Simulation summary

Within PBEsol+DMFT, C2Co5Ga (Immm, no. 71) (under biaxial strain of +0.5% in the (001) plane) is found to have a calculated band gap of 0.00 eV.
Hf3Pd2Sn3 (P-62m, no. 189) was studied in DFT (PBEsol), where its calculated band gap equals 0.00 eV.
Within HSE03, AsLiOSe (Cm, no. 8) is found to have a calculated band gap of 1.21 eV.
Within HSE06@PBE, anticotunnite Li2S is found to have a calculated band gap of 4.89 eV.
CoFeGaV (F-43m, no. 216) (+1.6% [001] uniaxial strain, lateral dimensions fixed) was studied in r2SCAN meta-GGA (remark: doubtful), where its calculated band gap equals 0.00 eV.
BeCdHg3Se5 (Imm2, no. 44) was studied in HSE06 hybrid DFT, where its calculated band gap equals 0.68 eV.
In3Ni2 (P-3m1, no. 164) (+1.2% [0001] uniaxial strain) was studied in DFT (PBEsol), where its calculated band gap equals 0.00 eV.
CoNi3Si4V4 (Pmm2, no. 25) (under 2 GPa pressure) was studied in HSE06 hybrid DFT, where its calculated band gap equals 0.00 eV.